Calculated properties

Q: What does PBEsol give for Ga5Al3P4As4 (Cm)?
A: The longitudinal wave speed c_L in a polycrystal is 5.793 km s⁻¹, the speed of sound (shear waves, polycrystal) is 3.321 km s⁻¹ and the Debye temperature from elastic constants is 395.3 K.

Task: estimate the PBEsol result for K4CuAlF8 (C2/m) (-3% biaxial strain in the (001) plane).
Answer: average of the two in-plane principal stresses (tension taken as positive) -3.156 GPa

Task: estimate the PBEsol result for rhombohedral Cd₃Ga₂O₆ (R3m).
Answer: E_f -1.32 eV atom⁻¹

Task: estimate the optB86b-vdW result for hexagonal LuMn₆Sn₄Ge₂ (P6/mmm).
Answer: magnetic moment per atom 0.93 μB per atom

Task: estimate the PBE result for tetragonal In₂PAs (P4̄m2) (uniaxially strained by +1% along [100]).
Answer: lattice constant c 6.029 Å, D_calc 4.986 g/cm3, mean NN distance 2.612 Å, minimum first-shell distance around P 2.596 Å, longest P bond length in the first coordination shell 2.602 Å and avg. transverse strain ε_T -0.278 %

Q: What does SevenNet-0 (machine-learned potential) give for monoclinic SnGeSb₄Te₈ (Cm) (remark: without LO-TO splitting)?
A: The highest phonon wavenumber at q = 0 (without LO–TO splitting) is 146 cm-1.

Task: estimate the PBEsol result for monoclinic Ge₂BiSbTeSe₄ (Cm) ((100) plane strained biaxially by -1.2%) (remark: doubtful).
Answer: energy relative to the unstrained structure 2.496 meV atom⁻¹

Q: What does PBEsol give for monoclinic HfWO₅ (C2) ((100) plane strained biaxially by +1.2%)?
A: The energy relative to the unstrained structure is 2.500 meV atom⁻¹ and the average of the two in-plane principal stresses (tension taken as positive) is 3.085 GPa.

Task: estimate the PET-OMAD-S (machine-learned potential) result for monoclinic YSc₃InN₅ (Cm).
Answer: VRH shear modulus G 119.3 GPa and E_Hill 294.3 GPa

Q: What does PBE give for GeSiO4 (P63) (-3% biaxial strain in the (0001) plane, other dimensions held)?
A: The mean NN distance is 1.640 Å, the minimum first-shell distance around O is 1.607 Å and the longest O bond length in the first coordination shell is 1.746 Å.

Q: What does MACE-MPA-0 (machine-learned potential) give for AlB2-type TaB₂ (P6/mmm)?
A: The lowest zone-centre optic mode frequency (negative when imaginary) is 386.8 cm-1.

Q: What does SevenNet-0+D3(BJ) (machine-learned potential) give for theta-Al2O3 (C2/m) (-2% biaxial strain in the (001) plane)?
A: The energy relative to the unstrained structure is 7.977 meV atom⁻¹ and the average of the two in-plane principal stresses (tension taken as positive) is -6.643 GPa.

Q: What does LDA give for hexagonal WCo (P6̄m2)?
A: The density of states within about 0.2 eV of the Fermi energy is 1.075 states/eV per atom, the mean Fermi speed is 3.348 10⁵ m/s, the electron spin polarization in an energy window around E_F is -9.01 % and the maximum spin magnetic moment on a single atom is 0.304 μ_B.

Task: estimate the MACE-MPA-0 (machine-learned potential) result for MnTiPSb (P3m1) (at 2 GPa).
Answer: volume per atom 17.2 Å^3/atom

Q: What does PBE give for cubic Ti₃NbN₄ (Pm3̄m)?
A: The volume per atom is 9.9 Å^3/atom.

Task: estimate the PET-OMAD-S (machine-learned potential) result for rhombohedral In₂Al₂AsSb₃ (R3m).
Answer: lowest zone-centre optic mode frequency (negative when imaginary) 29.34 cm-1